First-principles data

* isolated Mn(ads) on biaxially strained Al(111) (ε = −1.5%, compressive): r2SCAN+rVV10 nearest-neighbour distance to Al at the saddle point for the most facile hop 2.61 Å, adatom height at the transition state of the easiest hop, relative to the clean surface's outermost atom 2.00 Å, unsigned Hirshfeld spin moment of the adatom in the transition state for the easiest hop 4.74 Bohr magnetons